Computed values

compound & space group & theory & average volume per atom [Å³/atom] \\
\hline
CsKZnSn & Ama2 & r²SCAN & 40.2 \\